Calculations on tetragonal ZrSiO4 in P4/nbm (+3% shear deformation between [100] and [001]) with DFT (PBE) (remark: doubtful) yield an average electron effective mass of 2.08 m0.
Calculations on cubic Li2RbSb in Fm-3m with DFT (PBEsol) yield an average electron effective mass of 0.42 m0.
With vdW-DF-C09, we obtain for trigonal CdSiMoO6 in P312 an average electron effective mass of 1.10 m0.
With r2SCAN meta-GGA, we obtain for Ba3ZrSn2O9 in P4/mmm an average electron effective mass of 0.28 m0.
Calculations on WMoTe4 in P-6m2 with rev-vdW-DF2 yield an average electron effective mass of 0.46 m0.
With DFT-LDA, we obtain for trigonal ordered GaTe0.25Se0.75 in P3m1 (+1.5% shear deformation between [1-100] and [0001]) (remark: doubtful: the gap is so narrow that the bands may be inverted) an average electron effective mass of 0.06 m0.
With DFT (PBEsol), we obtain for rhombohedral Al5Cl9 in R-3c (at 6 GPa) an average electron effective mass of 0.44 m0.
Calculations on NaCl-type CsBr with DFT (PBEsol) yield an average electron effective mass of 0.37 m0.
With optB88-vdW, we obtain for tetragonal ZnPb2F6 in I4/mmm (at 7.5 GPa) an average electron effective mass of 0.98 m0.
With DFT (PBEsol), we obtain for rosiaite-type CaSb2O6 (biaxially strained by +2.4% in the (10-10) plane) an average electron effective mass of 0.39 m0.
With revPBE+D3(BJ), we obtain for cubic GaB3P4 in P-43m an average electron effective mass of 0.23 m0.
Calculations on KBBF (Be2KBO3F2) in R32 (biaxially strained by -0.75% in the (0001) plane) with DFT (PBE) yield an average electron effective mass of 0.59 m0.
With PBEsol+SOC, we obtain for CaCdZn2O4 in Amm2 an average electron effective mass of 0.20 m0.
Calculations on trigonal MgPbSe2 in P3m1 with rev-vdW-DF2 (remark: doubtful) yield an average electron effective mass of 0.43 m0.
Calculations on orthorhombic NbLaO4 in Cmmm (cell parameters taken from YNbO4) with DFT (PBE) yield an average electron effective mass of 0.72 m0.
Calculations on trigonal Sn2TiS5Se in P3m1 with r2SCAN+D3(BJ) (remark: doubtful) yield an average electron effective mass of 0.49 m0.